According to r²SCAN+rVV10, a surface O atom (bonded to 2 H and Hf; donating an H bond to Cl, donating an H bond to O; 0.1 Å below the adsorbate-free surface's top heavy atom) beside reacted Si2Cl6 (split into Cl5Si2 (on O) and Cl (with no bond to the surface)) on a-HfO₂ (6.7 OH/nm²) (coverage 0.84 per nm²) (remark: one small patch, and a learned potential made the glass; other products may be lower) has a shortest bond length O-H of 0.99 Å, a longest bond length O-H of 1.00 Å, a bond length O-Hf of 2.24 Å, a hydrogen-bond length from H to its acceptor (donated to O) of 1.68 Å and a hydrogen-bond length from H to its acceptor (donated to Cl) of 2.21 Å.